DFT results

At the r²SCAN+rVV10 level, the rutile modification of TiO2 ((110) film strained 50% of the way to the lattice of IrO2, space group Cmm2, the ideal rutile cell's axes a ≤ b) (remark: not checked against measurements; the cell is polar, so this may be a frozen ferroelectric's response; undoped rutile TiO2 comes out much too soft) shows an ionic polarization calculated from formal charges of 22.4 μC/cm2. At the RPBE//rev-vdW-DF2 level, the N(CH3)2* + N2H4* → HN(CH3)2* + NH2NH* step on the (100) surface of TiN with mixed N/Ti termination (remark: not checked against measurements) shows a Δ_rE for separately adsorbed species of -0.25 eV. At the r²SCAN+rVV10 level, the band of the wag of SiH2 bonded to two Si (mixed with the twist of SiH2 bonded to two Si; one mode per cell) at the reacting site after the step Si2H6(g) → Si2H5* + H* (at the two atoms of one dimer (bare Si and bare Si)) on clean Si0.75Ge0.25(001)-2×1 (2.4 nm² cell) (remark: the product may have lower forms) shows a band position (harmonic approximation) of 646 cm-1. According to r²SCAN on r²SCAN+rVV10 geometries, a C atom (in CF; bonded to F, and to 3 Ru of the surface) of reacted CF2 (split into CF (on Ru) and F (on Ru)) on Ru(0001)-p(2×2)-O (θ = 1/4, hcp sites) (at a coverage of 0.99/nm²) (remark: other products may be lower) has a Bader effective charge of carbon in the ground state of 0.28 e, a net Bader charge of the core-ionized carbon atom, core-hole charge included of -0.24 e and an adsorbate's uptake of Bader electrons in response to core ionisation (overstates the charge transfer) of 1.24. At the r2SCAN level, RuAl (Pm-3m) (one-dimensional strain normal to (100), laterally clamped) (remark: run without spin, though a magnetic state lies lower at the highest stress; past the first instability in r2SCAN) shows a minimum eigenvalue of the acoustic tensor at 18% tensile strain of 45.5 GPa and a minimum eigenvalue of the acoustic tensor at 21% tensile strain of 13.0 GPa. According to LAK on r²SCAN geometries, an In atom (bonded to 6 O at 2.08 to 2.58 Å) in amorphous In-Ga-Zn oxide (In:Ga:Zn = 4:2:3) (defect-free, quenched sample 3) (remark: such values missed their lab check, which had only other elements; a learned potential made the glass) has an indium-115 quadrupolar coupling C_Q of -117 MHz. According to r2SCAN, an O atom (bonded to 3 In and 1 Ga; 3.04 Å from the defect) at interstitial H (charge +1; as a hydroxyl; nearest metals In at 2.4 Å, In at 2.6 Å, Ga at 2.9 Å, In at 3.0 Å and Ga at 3.1 Å) in InGaZnO4 with an amorphous structure (remark: not checked against measurements; a learned potential made the glass; without the cell's charged background, about 0.2 eV higher per unit of positive charge; with the core hole its sign may differ) has an initial-state chemical shift of the O 1s binding energy from its mean in the defect-free film of 0.33 eV and a ΔE_B(O 1s, initial state) with respect to the same site in the defect-free cell of 0.36 eV. At the r2SCAN level, a Ga atom (bonded to 5 O; to 4 O without the defect; 2.90 Å from the defect) at an O vacancy (charge +2; the missing O was bonded to 3 Ga; nearest metals Ga at 1.9 Å, Ga at 2.0 Å, Ga at 2.1 Å, Ga at 2.7 Å and Ga at 2.9 Å) in Ga2O3 with an amorphous structure (remark: such values missed their lab check; a learned potential made the glass) shows a ⁷¹Ga QCC (C_Q) of -14.0 MHz and an EFG tensor asymmetry of 0.79. According to r²SCAN-D4//ωB97X-D3(BJ), Mo(CO)5(PF3)(g) dissociating to Mo(CO)5(g) and PF3(g) (remark: not checked against measurements) has a bond dissociation energy at 0 K of 1.59 eV. At the HSE06 on r²SCAN geometries level, the inclusion of four cubically stacked layers on (0001) in GaAs (P63mc) (both faces together) shows an electron potential-energy step across the fault, towards the cation face of -0.010 eV. According to HISS, missing O atom with S added, near the boundary of amorphous HfO2 on amorphous In2O3 (a-HfO2 side of interface 1, d = 2.0 Å) (remark: one site in one model; a lower structure may be missing; not checked against measurements) has a binding energy of S relative to a free S atom (positive if bound), Fermi level at the VBM of amorphous In2O3 of 7.55 eV and a binding energy with respect to atomic S (positive = exothermic binding) at E_F = E_V + E_g/2 of amorphous In2O3 of 4.59 eV. At the r²SCAN+rVV10 level, polar o-HfO2 co-doped with cation-site Al (3.12%) and anion-site F (1.56%) (fully relaxed Hf31AlO63F supercell, one special quasi-random structure) shows an ECN(F) of 2.1 and an average bond length l_av of F of 2.115 Å. At the r²SCAN+rVV10 level, wurtzite Al0.67Sc0.33N alloyed with Zn and Si at 4.17% and 4.17% of the cation sites, respectively (fully relaxed Al28Sc16Si2Zn2N48 supercell, one special quasi-random structure) shows a mean BEC of Al perpendicular to c of 2.66 e, a Z*_33(Al), mean, with axis 3 along c of 2.78 e, a mean BEC of Sc perpendicular to c of 2.99 e, a Z*_33(Sc), mean, with axis 3 along c of 3.24 e, a mean BEC of Si perpendicular to c of 3.18 e and a Z*_33(Si), mean, with axis 3 along c of 3.55 e. At the r²SCAN+rVV10 level, the reaction Si-CH3 + HCl → Si-Cl + CH4 of one molecule with one Si-CH3 bond in porous OSG low-k dielectric (SiCOH) with Si:CH3 = 3:2 (represented by Si27C18O45H54) (transition state for one representative 1.83 Å Si–C bond, attacked Si coordinated by 3 O and 1 C, leaving C by 3 H and 1 Si at 110°, 110° and 112° to that bond) (remark: the glass is a bond-switching model) shows a net atomic charge on the attacked Si (Bader) of 3.17 e, a q_Bader(leaving C) of -0.52 e, a net atomic charge of the molecule's Cl from Bader analysis of -0.67 e and a q_Bader(transferred H) of 0.18 e. At the r²SCAN+rVV10 level, C (P63/mmc) (graphitic structure, in tension along [0001], other stresses relaxed) shows a transverse strain ε_⊥ orthogonal to [2-1-10] and the load under an applied tensile strain of 1% of 0.0 %, a transverse strain ε_⊥ orthogonal to [2-1-10] and the load under an applied tensile strain of 2.5% of 0.0 %, a transverse strain ε_⊥ orthogonal to [2-1-10] and the load under an applied tensile strain of 5% of 0.0 %, a transverse strain ε_⊥ orthogonal to [2-1-10] and the load under an applied tensile strain of 7.5% of 0.0 %, a transverse strain ε_⊥ orthogonal to [2-1-10] and the load under an applied tensile strain of 10% of 0.0 % and a transverse strain ε_⊥ orthogonal to [2-1-10] and the load under an applied tensile strain of 12.5% of 0.0 %. According to HISS, an O vacancy in amorphous In-Ga-Zn oxide (In:Ga:Zn = 3:1:1) (168-atom sample no. 3, Fermi level at the conduction band minimum, against ½O2) (remark: a learned potential made the glass; not checked against measurements) has a ΔE_f of the most stable configuration among the sites, q = +2 of 2.63 eV and a ΔE_f of the most stable configuration among the sites, q = 0 of 2.66 eV.